Simulation summary

We ran transition-state theory on r2SCAN+rVV10 on the reaction SiMe3Cl → C3H8ClSi* + H* (by C-H scission, with the H going to the surface's N; SiMe3Cl = chlorotrimethylsilane) on bare TiN(100) (1.16 nm² cell, gas at 10 Pa) (remark: this method missed its lab check on sticking probabilities; its electronic state is in doubt; the product can fall back, so it assumes a further step that takes 1 s; with estimated vibrations) and found that its log10 of the net rate per site in s⁻¹ at 150 °C, for this reaction in the absence of competing ones is -13.2, its log10 of the net rate per site in s⁻¹ at 250 °C, for this reaction in the absence of competing ones is -13.0, its log10 of the net rate per site in s⁻¹ at 350 °C, for this reaction in the absence of competing ones is -12.9 and its log10 of the net rate per site in s⁻¹ at 450 °C, for this reaction in the absence of competing ones is -12.8. When the reaction MoCl5 → MoCl5* (between the inhibitors) at a full inhibitor layer of butylphosphonic acid (bound by BuPO3H2 → PC4H10O3* + H*; 3.8 per nm²) on bare C54-TiSi2(001) (1.57 nm² cell, gas at 10 Pa) is calculated with transition-state theory on optB88-vdW//r2SCAN+rVV10 (remark: not checked against measurements; each molecule is taken to wait as the bound ion; from a constrained structure, not a true saddle; the adsorbed precursor is ionized, so this holds only at about one per cell; the product can fall back, so it assumes a further step that takes 1 s; the slab has a lower form; the top may be a constrained point on the way into the layer; with estimated vibrations), the log10 of the net rate per site in s⁻¹ at 250 °C, for this reaction in the absence of competing ones is -5.4, the log10 of the net rate per site in s⁻¹ at 400 °C, for this reaction in the absence of competing ones is -4.8 and the log10 of the net rate per site in s⁻¹ at 550 °C, for this reaction in the absence of competing ones is -5.8. We ran transition-state theory on r2SCAN+rVV10 on the reaction MoCl5 → MoCl4* + Cl* at a full inhibitor layer of hexanethiol (bound by HexSH + OH* → C6H13S* + H2O; 4.5 per nm²), less one molecule per cell, on amorphous Al2O3 surface with an OH density of 7.2 nm⁻² (1.11 nm² slab cell, gas phase at 10 Pa) (remark: not checked against measurements; in the adsorbed product the ligand only bridges to the surface; one patch of a glass that a learned potential made; the product can fall back, so it assumes a further step that takes 1 s; the slab has a lower form; the top may be a constrained point on the way into the layer; with estimated vibrations) and found that its log10 of the net rate per site in s⁻¹ at 250 °C, for this reaction in the absence of competing ones is -12.0, its log10 of the net rate per site in s⁻¹ at 400 °C, for this reaction in the absence of competing ones is -12.4 and its log10 of the net rate per site in s⁻¹ at 550 °C, for this reaction in the absence of competing ones is -12.7. We ran transition-state theory on rev-vdW-DF2//r2SCAN+rVV10 on the reaction [C2H3O2]* + Ru(EtCp)2 → EtCp* + [C2H3O2]Ru(EtCp)* (Ru(EtCp)2 = bis(ethylcyclopentadienyl)ruthenium) at a full inhibitor layer of acetic acid (bound by AcOH → C2H3O2* + ½ H2; 7.4 per nm²) on clean (110) surface of tungsten (1.48 nm² slab cell, gas phase at 10 Pa) (remark: not checked against measurements; from a constrained structure, not a true saddle; the final products' energy is unknown; with estimated vibrations) and found that its log10 of the net rate per site in s⁻¹ at 150 °C, for this reaction in the absence of competing ones is -109.3, its log10 of the net rate per site in s⁻¹ at 250 °C, for this reaction in the absence of competing ones is -88.8 and its log10 of the net rate per site in s⁻¹ at 350 °C, for this reaction in the absence of competing ones is -74.8. We ran transition-state theory on rev-vdW-DF2//r2SCAN+rVV10 on the reaction [C2H3O2]* + HfCp2Me2 → Me* + [C2H3O2]Hf(C5H5)2Me (HfCp2Me2 = bis(cyclopentadienyl)dimethylhafnium) at a full inhibitor layer of acetic acid (bound by AcOH + OH* → C2H3O2* + H2O; 3.4 per nm²) on amorphous SiO2 with 4.1 OH per nm² (1.45 nm² cell, gas at 10 Pa) (remark: not checked against measurements; a higher saddle may lie on the way; an unconfirmed saddle; one patch of a glass that a learned potential made; the separated products may be too high; the slab has a lower form; with estimated vibrations) and found that its log10 of the net rate per site in s⁻¹ at 150 °C, for this reaction in the absence of competing ones is -7.2, its log10 of the net rate per site in s⁻¹ at 250 °C, for this reaction in the absence of competing ones is -6.2 and its log10 of the net rate per site in s⁻¹ at 350 °C, for this reaction in the absence of competing ones is -5.5. We ran transition-state theory on optB88-vdW//r2SCAN+rVV10 on the reaction RuCp2 → C10H9Ru* + H* (by C-H scission; RuCp2 = bis(cyclopentadienyl)ruthenium) at a full inhibitor layer of 3-hexyne (bound by hexyne → C6H9* + ½ H2; 3.2 per nm²), less one molecule per cell, on bare Ru(0001) (1.57 nm² cell, gas at 10 Pa) (remark: not checked against measurements; an unconfirmed saddle; assumes that the H is carried off; with estimated vibrations) and found that its log10 of the net rate per site in s⁻¹ at 150 °C, for this reaction in the absence of competing ones is -8.4, its log10 of the net rate per site in s⁻¹ at 250 °C, for this reaction in the absence of competing ones is -6.8 and its log10 of the net rate per site in s⁻¹ at 350 °C, for this reaction in the absence of competing ones is -5.8. We ran transition-state theory on r2SCAN+rVV10 on the reaction N-[C4H8O]* + Hf(NEtMe)4 → N-Hf(NEtMe)3* + [C4H8O]NEtMe* (Hf(NEtMe)4 = tetrakis(ethylmethylamido)hafnium) at a full inhibitor layer of butanal (bound by butanal → C4H8O*; 0.9 per nm²) on amorphous Si3N4 with 4.3 NH2 and 4.3 NH per nm² (1.16 nm² cell, gas at 10 Pa) (remark: not checked against measurements; an unconfirmed saddle; crowded by its periodic images; its edge-sharing tetrahedra may be unusually reactive; one patch of a glass that a learned potential made; the product can fall back, so it assumes a further step that takes 1 s; the slab has a lower form; with estimated vibrations) and found that its log10 of the net rate per site in s⁻¹ at 150 °C, for this reaction in the absence of competing ones is -21.9, its log10 of the net rate per site in s⁻¹ at 250 °C, for this reaction in the absence of competing ones is -18.8 and its log10 of the net rate per site in s⁻¹ at 350 °C, for this reaction in the absence of competing ones is -17.2. When the reaction AlMe2(OiPr) → C5H12AlO* + H* (by C-H scission; AlMe2(OiPr) = isopropoxodimethylaluminium) on clean (110) surface of molybdenum (1.12 nm² slab cell, gas phase at 10 Pa) is calculated with transition-state theory on rev-vdW-DF2//r2SCAN+rVV10 (remark: this method missed its lab check on sticking probabilities; a lower path may exist; other bonds change too; with estimated vibrations), the log10 of the net rate per site in s⁻¹ at 150 °C, for this reaction in the absence of competing ones is 4.4, the log10 of the net rate per site in s⁻¹ at 250 °C, for this reaction in the absence of competing ones is 4.3, the log10 of the net rate per site in s⁻¹ at 350 °C, for this reaction in the absence of competing ones is 4.3 and the log10 of the net rate per site in s⁻¹ at 450 °C, for this reaction in the absence of competing ones is 4.3. We ran transition-state theory on r2SCAN+rVV10 on the reaction [C6H5N]H* + Ru(EtCp)2 → [C6H5N]Ru(EtCp)* + EtCpH (Ru(EtCp)2 = bis(ethylcyclopentadienyl)ruthenium) at a full inhibitor layer of aniline (bound by aniline + OH* → C6H6N* + H2O; 3.9 per nm²) on amorphous Ta2O5 surface with an OH density of 4.7 nm⁻² (1.27 nm² slab cell, gas phase at 10 Pa) (remark: not checked against measurements; a higher saddle may lie on the way; a spectator ligand has slipped on or left its metal; an unconfirmed saddle; one patch of a glass that a learned potential made; the separated products may be too high; the slab has a lower form; with estimated vibrations) and found that its log10 of the net rate per site in s⁻¹ at 150 °C, for this reaction in the absence of competing ones is -39.3, its log10 of the net rate per site in s⁻¹ at 250 °C, for this reaction in the absence of competing ones is -32.3 and its log10 of the net rate per site in s⁻¹ at 350 °C, for this reaction in the absence of competing ones is -27.4. We ran transition-state theory on optB88-vdW//r2SCAN+rVV10 on the reaction Si-H* + MoCl5 → Si-MoCl4* + HCl at a full inhibitor layer of butylphosphonic acid (bound by BuPO3H2 + H* → PC4H10O3* + H2; 5.1 per nm²) on H-passivated Si(100)-2×1 with each dimer atom bonded to one H (1.18 nm² slab cell, gas phase at 10 Pa) (remark: not checked against measurements; a surface atom is drawn up, over an unknown barrier; from a constrained structure, not a true saddle; its electronic state is in doubt; other bonds change too; the final products' energy is unknown; with estimated vibrations) and found that its log10 of the net rate per site in s⁻¹ at 250 °C, for this reaction in the absence of competing ones is -31.4, its log10 of the net rate per site in s⁻¹ at 400 °C, for this reaction in the absence of competing ones is -24.4 and its log10 of the net rate per site in s⁻¹ at 550 °C, for this reaction in the absence of competing ones is -19.9. We ran transition-state theory on optB88-vdW//r2SCAN+rVV10 on the reaction [C4H9S]* + MoO2Cl2 → Cl* + [C4H9S]MoO2Cl* at a full inhibitor layer of butanethiol (bound by BuSH → C4H9S* + ½ H2; 6.1 per nm²), less one molecule per cell, on clean (0001) surface of cobalt (1.47 nm² slab cell, gas phase at 10 Pa) (remark: not checked against measurements; a higher saddle may lie on the way; no saddle was found; the product can fall back, so it assumes a further step that takes 1 s; the products lie above the transition state; with estimated vibrations) and found that its log10 of the net rate per site in s⁻¹ at 250 °C, for this reaction in the absence of competing ones is -3.9, its log10 of the net rate per site in s⁻¹ at 400 °C, for this reaction in the absence of competing ones is -3.5 and its log10 of the net rate per site in s⁻¹ at 550 °C, for this reaction in the absence of competing ones is -5.1. We ran transition-state theory on optB88-vdW//r2SCAN+rVV10 on the reaction C6H11O* + H* → C6H12O at a full inhibitor layer of 3-hexyne (bound by hexyne + H* → C6H11*; 3.0 per nm²) on hydroxylated (-111) surface of monoclinic ZrO2, with 4.5 bridging OH groups per nm² (A = 1.33 nm² per cell) (remark: r2SCAN+rVV10 missed its lab check on layers' densities and losses; the loss may only thin the layer) and found that its log10 of the net rate per site in s⁻¹ at 150 °C, for this reaction in the absence of competing ones is -7.5, its log10 of the net rate per site in s⁻¹ at 250 °C, for this reaction in the absence of competing ones is -2.4, its log10 of the net rate per site in s⁻¹ at 350 °C, for this reaction in the absence of competing ones is 1.0 and its log10 of the net rate per site in s⁻¹ at 450 °C, for this reaction in the absence of competing ones is 3.5. When the reaction O-H* + Hf(MeCp)2Me2 → O-Hf(MeCp)2Me* + CH4 (Hf(MeCp)2Me2 = dimethylbis(methylcyclopentadienyl)hafnium) at a full inhibitor layer of aniline (bound by aniline + OH* → C6H6N* + H2O; 4.2 per nm²) on amorphous HfO2 with 6.7 OH per nm² (1.19 nm² cell, gas at 10 Pa) is calculated with transition-state theory on HSE06-D3(BJ)//r2SCAN+rVV10 (remark: not checked against measurements; crowded by its periodic images; from a constrained structure, not a true saddle; one patch of a glass that a learned potential made; the final products' energy is unknown; with estimated vibrations), the log10 of the net rate per site in s⁻¹ at 150 °C, for this reaction in the absence of competing ones is -56.3, the log10 of the net rate per site in s⁻¹ at 250 °C, for this reaction in the absence of competing ones is -46.2 and the log10 of the net rate per site in s⁻¹ at 350 °C, for this reaction in the absence of competing ones is -39.3. When the reaction HfCl4 → HfCl3* + Cl* at a full inhibitor layer of ethanol (bound by EtOH → C2H5O* + ½ H2; 4.7 per nm²), less one molecule per cell, on clean (111) surface of copper (1.48 nm² slab cell, gas phase at 10 Pa) is calculated with transition-state theory on rev-vdW-DF2//r2SCAN+rVV10 (remark: not checked against measurements; includes a rearrangement of the surface; the inhibitors move aside, over an unknown barrier; the product can fall back, so it assumes a further step that takes 1 s; with estimated vibrations), the log10 of the net rate per site in s⁻¹ at 150 °C, for this reaction in the absence of competing ones is -3.6, the log10 of the net rate per site in s⁻¹ at 250 °C, for this reaction in the absence of competing ones is -2.7 and the log10 of the net rate per site in s⁻¹ at 350 °C, for this reaction in the absence of competing ones is -2.1. When the reaction [C2H3O2]* + Ru(tmm)(CO)3 → [C2H3O2]Ru(tmm)(CO)2* + CO (Ru(tmm)(CO)3 = tricarbonyl(trimethylenemethane)ruthenium) at a full inhibitor layer of acetic acid (bound by AcOH + OH* → C2H3O2* + H2O; 5.6 per nm²), less one molecule per cell, on model native oxide of Cu: Cu2O(100), bridging OH coverage 5.6 per nm² (1.43 nm² slab cell, gas phase at 10 Pa) is calculated with transition-state theory on HSE06-D3(BJ)//r2SCAN+rVV10 (remark: not checked against measurements; an unconfirmed saddle; with estimated vibrations), the log10 of the net rate per site in s⁻¹ at 150 °C, for this reaction in the absence of competing ones is -19.6, the log10 of the net rate per site in s⁻¹ at 250 °C, for this reaction in the absence of competing ones is -16.1 and the log10 of the net rate per site in s⁻¹ at 350 °C, for this reaction in the absence of competing ones is -13.7. We ran transition-state theory on ωB97M-V//r2SCAN+rVV10 on the reaction C2H3O2* + H2O → AcOH + OH* at a full inhibitor layer of acetic acid (bound by AcOH + OH* → C2H3O2* + H2O; 4.1 per nm²) on amorphous TiO2 with 4.1 OH per nm² (1.46 nm² cell, gas at 10 Pa) (remark: r2SCAN+rVV10 missed its lab check on layers' densities and losses; includes a rearrangement of the surface; one patch of a glass that a learned potential made; the loss may only thin the layer) and found that its log10 of the net rate per site in s⁻¹ at 150 °C, for this reaction in the absence of competing ones is -1.4, its log10 of the net rate per site in s⁻¹ at 250 °C, for this reaction in the absence of competing ones is 0.1, its log10 of the net rate per site in s⁻¹ at 350 °C, for this reaction in the absence of competing ones is 1.1 and its log10 of the net rate per site in s⁻¹ at 450 °C, for this reaction in the absence of competing ones is 1.8.